According to DFT-r2SCAN, a Si dangling bond (three O back bonds) near the SiO2/Si(110) interface (model 2) (at a depth of 3.5 Å in amorphous SiO2 from interface 1) (remark: one site in one model; not converged with the cell's size; the same calculation in HSE06 missed its lab check) has a trap energy ET − EV for the +1/0 transition, referenced to the Si valence band of 0.38 eV.